Calculated properties

## VCrIr3Mn3 (P-6m2), +2% uniaxial strain along [11-20], other dimensions held
SevenNet-l3i5 (machine-learned potential) results
min. optical phonon freq. at Γ (imag. as negative): -70.40 cm^-1

## Hf2WAg (P4/mmm)
PET-MAD-S 1.6 (machine-learned potential) results
min. optical phonon freq. at Γ (imag. as negative): 91.49 cm^-1

## AlBP2 (#160)
PBEsol results
min. optical phonon freq. at Γ (imag. as negative): 128.6 cm^-1
mean κ_lat (T = 300 K): 61.59 W/(m K)
in-plane (⊥ c) lattice thermal conductivity at 300 K: 61.99 W/(m K)
c-axis component of the lattice thermal conductivity tensor at 300 K: 60.78 W/(m K)
average lattice thermal conductivity of the isotopically pure crystal at 300 K: 62.47 W/(m K)

## TaRhCo (P63/mmc), +1.5% biaxial strain in the (0001) plane
HSE06 results
min. optical phonon freq. at Γ (imag. as negative): 76.88 cm^-1

## ordered Sc0.5In0.5N (#156)
PBEsol results
min. optical phonon freq. at Γ (imag. as negative): 121.5 cm^-1
mean clamped-ion dielectric constant: 6.944
mean κ_lat (T = 300 K): 58.44 W/(m K)
in-plane (⊥ c) lattice thermal conductivity at 300 K: 67.07 W/(m K)
c-axis component of the lattice thermal conductivity tensor at 300 K: 41.18 W/(m K)
average lattice thermal conductivity of the isotopically pure crystal at 300 K: 58.71 W/(m K)

## Ca2Cu2SiGe (P-6m2), on the lattice of Ca2Zn2SiGe
HSE12+SOC results
min. optical phonon freq. at Γ (imag. as negative): 76.21 cm^-1

## BaTaBiO6 (#149)
PBEsol results
min. optical phonon freq. at Γ (imag. as negative): 58.37 cm^-1
mean clamped-ion dielectric constant: 4.699
n∞ (orientational average): 2.168
linear birefringence (e-ray index minus o-ray index): -0.490

## chalcopyrite MgSiN2 (I-42d), +1.5% uniaxial strain along [110]
r2SCAN results
min. optical phonon freq. at Γ (imag. as negative): 294.3 cm^-1
mean κ_lat (T = 300 K): 61.09 W/(m K)
in-plane (⊥ c) lattice thermal conductivity at 300 K: 64.00 W/(m K)
c-axis component of the lattice thermal conductivity tensor at 300 K: 55.26 W/(m K)
average lattice thermal conductivity of the isotopically pure crystal at 300 K: 64.92 W/(m K)
experiment: unstrained MgSiN2 (Pna21): thermal conductivity 21.9 W/(m K) (ceramic)

## SbAlF6 (#148), lattice fixed to that of IrAlF6
PBEsol results
min. optical phonon freq. at Γ (imag. as negative): 106.7 cm^-1

## Ag2PbSeTe2 (#36)
PBEsol results
min. optical phonon freq. at Γ (imag. as negative): 16.78 cm^-1

## RbIn2TlSe4 (#187)
PBEsol results
min. optical phonon freq. at Γ (imag. as negative): 33.99 cm^-1

## Rb2NaBaF6 (#225)
vdW-DF-cx results
min. optical phonon freq. at Γ (imag. as negative): -86.30 cm^-1

## IrPTe (#198)
HSE06 results
min. optical phonon freq. at Γ (imag. as negative): 114.0 cm^-1

## Sc4C2SbTe (#187)
SevenNet-0 (machine-learned potential) results
min. optical phonon freq. at Γ (imag. as negative): 61.26 cm^-1

## MgAg2SiSe4 (#121), +1.5% [001] uniaxial strain
HSE06 results
min. optical phonon freq. at Γ (imag. as negative): 43.75 cm^-1

## Sc2InC (R-3m)
HSE06 results
min. optical phonon freq. at Γ (imag. as negative): 86.50 cm^-1